Calculated properties

Crystal & Space group & System & Theory & Remark & Result \\
\hline
triclinic ordered Hf0.5Zr0.5O2 & P-1, No. 2 & substitutional phosphorus impurity at the oxygen site, ordered alloy, Wyckoff position 2i with 1 Hf, 2 Zr and 1 O neighbors at an average distance of 2.20 Å, most favorable growth conditions for this defect, Δμ_P = 0 eV, Δμ_O = -3.99 eV & r2SCAN with HSE06 band edges & not checked against measurements & formation energy (charge +3, Fermi level at VBM) -4.99 eV; formation energy (charge +2, Fermi level at VBM) -1.80 eV; formation energy (charge +1, Fermi level at VBM) 0.78 eV; formation energy (charge 0, Fermi level at VBM) 4.33 eV; formation energy (charge -1, Fermi level at VBM) 7.48 eV; defect formation enthalpy with the Fermi energy at midgap 3.08 eV \\
electron ionization of gaseous SiH3OO with neutral loss of O2 to leave SiH3⁺ and 2 free electrons & - & parent molecule: silylperoxyl radical & PBE0-D3(BJ)//ωB97X-D3(BJ) & not checked against measurements & 0 K thermochemical threshold energy 10.08 eV \\
clean Si0.5Ge0.5(100)-p(2×2) with buckled dimers & - & O atom (in ClMoO2; bonded to Mo, and to Si of the surface) of reacted MoO2Cl2 (split into ClMoO2 (on Ge and Si) and Cl (on Si)), 0.82 nm⁻² coverage & r2SCAN on r2SCAN+rVV10 geometries & one random arrangement of the alloy; other products may be lower & ground-state Bader charge of O -1.31 e \\
cubic HfSn & P2_13, No. 198 & structure optimized with r2SCAN & r2SCAN + Boltzmann transport with a constant mean free path & this method missed its lab check; the lattice has imaginary phonons at 295 K in one or more functionals & single-band carrier concentration at 295 K from the absolute value of the mean RH 3.20 ×10²² cm⁻³; carrier Hall mobility normalised to a mean free path of 1 nm at 295 K 1.25 cm2/V·s \\
reaction Ir(Me-amd)(CO)* → Ir(CO)* + Me-amd* on Ir(111) & - & Me-amd: N,N'-dimethylacetamidinate & RPBE//rev-vdW-DF2 & - & intrinsic activation energy of the surface step, from the adsorbed reactant 0.07 eV \\
gas-phase dissociative ionization e⁻ + AsH(NMe2) → AsH⁺ + NMe2 + 2 e⁻ & - & - & PBE0-D3(BJ)//ωB97X-D3(BJ) & not checked against measurements & 0 K thermochemical threshold energy 11.95 eV \\
SiH(CH3)3 + SiH4 → CH3Si(CH3)2SiH3 + H2 silylation transition state in the gas phase & - & on the singlet potential energy surface & ωB97X-D3(BJ) & - & magnitude of the imaginary wavenumber 933 1/cm; Si···H separation in the additional bonding contact between the reactants 2.18 Å; Mayer bond order for the additional inter-reactant Si-H bond 0.16; Hirshfeld charge of the first reactant fragment 0.11 e \\
gas-phase abstraction Al(CH3CH(CH3)O)(CH3)2 + CH3 → Al(CH3CH(CH2)O)(CH3)2 + CH4 & - & - & CCSD(T)//ωB97X-D3(BJ) & - & enthalpy change of the reaction at 298 K -6.3 kJ/mol \\